Crystal	Symmetry	System	Theory	Result	experiment
wurtzite BP	-	-	r²SCAN	compression modulus 171 GPa	BP (F-43m): bulk modulus 173 GPa
purple plague (AuAl2)	-	under 16 GPa	rev-vdW-DF2	electronic density of states near the Fermi level (within about 0.2 eV) 0.289 states/eV per atom; average electron speed at the Fermi level 10.92 10⁵ m/s	-
HgMg2SeTe2	I-4m2	-	GGA-PBE	elastic stiffness c13 31.65 GPa; elastic stiffness c33 42.88 GPa; elastic stiffness c44 19.34 GPa; ν (Hill average) 0.336; speed of sound (longitudinal, polycrystalline) 3.340 km s⁻¹; speed of sound (shear waves, polycrystal) 1.659 km s⁻¹	-
GeSi3O8	P3, trigonal	-	GGA-PBEsol	unit cell dimension a 5.083 Å; unit-cell edge length c 8.753 Å; density 2.416 g/cm³; average nearest-neighbor distance ⟨d_NN⟩ 1.626 Å; minimum first-shell distance around Ge 1.719 Å; longest Ge bond length in the first coordination shell 1.738 Å	-
Ge3Si3N8	Imm2, orthorhombic	+1.5% axial strain in the [100] direction	GGA-PBE	longest N bond length in the first coordination shell 2.008 Å; average transverse strain -0.263 %	-
Mg6ZnO7	R-3m, rhombohedral	-1.6% axial strain in the [0001] direction	GGA-PBE	electron band mass 0.43 m₀	-
HfNb2N3	I4/mmm, tetragonal	+1% axial strain in the [001] direction	GGA-PBEsol	computed band gap 0.00 eV	-
GaAl2As3	Imm2, orthorhombic	(001) plane strained biaxially by +3%, remaining dimensions unchanged	GGA-PBEsol	hole effective mass m_h* harmonically averaged over directions 0.138 m₀; mean in-plane normal stress in the tension-positive convention 4.257 GPa	-